Simulation summary

Within DFT (PBEsol), a (100) slab of calcium platinum germanide CaPtGe (space group Imm2) (10.8 Å slab) is found to have a work function Φ of 3.67 eV. A (10-10) slab of intermetallic CaZnIn (space group P-62m) (18.8 Å slab) was studied in DFT (r2SCAN), where its mean nearest-neighbour distance equals 2.936 Å, its slab thickness between the outermost nuclei equals 17.98 Å and its shortest interatomic distance equals 2.737 Å. K substituting for Ba in Ba2IrCuO6 (space group I4/m) (1 in 6) was studied in hybrid DFT (HSE06) (remark: not the ground state), where its total magnetic moment per cell equals 11 μB and its maximum site-projected spin moment equals 1.362 μB. Within DFT (PBEsol), the barium magnesium aluminum silicide BaMgAl2Si (space group Imm2) is found to have an electronic density of states near the Fermi level (within about 0.2 eV) of 0.310 states/eV per atom, a polycrystalline shear modulus in the Voigt-Reuss-Hill approximation of 37.92 GPa, a Young's modulus (Voigt–Reuss–Hill average) of 92.13 GPa, a Hill-averaged Poisson ratio of 0.215, a longitudinal acoustic velocity (polycrystalline average) of 5.443 km s⁻¹ and a polycrystalline shear wave velocity of 3.281 km s⁻¹. Within BEEF-vdW, a (101) slab of intermetallic Ca5Ag4Zn (space group P4/mmm) (10.7 Å slab) is found to have an electronic density of states near the Fermi level (within about 0.2 eV) of 0.699 states/eV per atom. Within DFT (r2SCAN), the H(O) defect (5-fold site) in rubidium lithium chromium oxide RbLiCrO4 (space group P31c) (1 in every 24 substituted) is found to have a unit-cell parameter a of 5.409 Å, a unit-cell edge length c of 9.058 Å, an avg. dopant–NN distance of 1.598 Å and a volume change per atom of 0.224 %. Within hybrid DFT (HSE06), a (11-20) slab of intermetallic Ni2Ga2Al (space group P-3m1) (4.0 Å slab) is found to have a computed bandgap energy of 0.00 eV. Within r2SCAN+rVV10, the Ge(Sn) defect in Ag2HgSnSTe3 (space group Cm) (1 in every 4 substituted) is found to have a computed widest band gap in the vicinity of the Fermi level of 0.271 eV and a computed E_LUMO − E_HOMO of 0.271 eV. Within DFT (r2SCAN), a (11-20) slab of intermetallic YNi4ZnSn2 (space group R-3m) (10.5 Å slab) is found to have an electronic density of states near the Fermi level (within about 0.2 eV) of 0.595 states/eV per atom. The Va(La) (q = 0) defect in intermetallic LaAg5 (space group F-43m) (supercell of 24 atoms) was studied in DFT (PBEsol), where its electronic density of states near the Fermi level (within about 0.4 eV) equals 0.470 states/eV per atom. The Va(Fe) (q = 0) defect in iron gallium germanide Fe3GaGe2 (space group P6/mmm) (supercell of 36 atoms) was studied in DFT (r2SCAN), where its electronic density of states near the Fermi level (within about 0.4 eV) equals 0.459 states/eV per atom, its spin polarisation near the Fermi level equals -25.14 %, its total magnetic moment per cell equals 34.64 μB and its maximum site-projected spin moment equals 2.376 μB. AgPt3Au4Al8 (space group P1) was studied in DFT (PBEsol) (remark: doubtful: it relaxed to a cell whose proportions differ from the given one's by over 8%), where its computed bandgap energy equals 0.00 eV. Sb2Se3 (space group C2/m) was studied in HSE06+D3, where its computed bandgap energy equals 0.43 eV. Experimentally, Sb2Se3 (phase not stated) has a band gap of 1.2 eV (direct, approximate). Zr8Ga2BC (space group P422) was studied in DFT (r2SCAN), where its electronic density of states near the Fermi level (within about 0.4 eV) equals 0.934 states/eV per atom and its mixing enthalpy with respect to P4/mcc Zr4GaB and P4/mcc Zr4GaC equals 4.150 meV/atom. Within SOGGA, the Va(O) (q = 0) defect (next to 2 Ru) in vanadium ruthenium molybdenum oxide VRuMo2O10 (space group P4) (supercell of 28 atoms) is found to have an electronic density of states near the Fermi level (within about 0.4 eV) of 0.333 states/eV per atom, a spin polarisation near the Fermi level of 35.97 %, a total magnetic moment per cell of 2.765 μB and a maximum site-projected spin moment of 0.643 μB. Mn substituting for Ta in HfTaNb6 (space group Amm2) (16.7% Mn) was studied in DFT (r2SCAN), where its unit-cell parameter a equals 4.616 Å, its lattice parameter b equals 6.702 Å, its unit-cell edge length c equals 9.480 Å, its mean distance between the dopant and its 14 nearest neighbours equals 3.010 Å and its volume change per atom equals -0.975 %.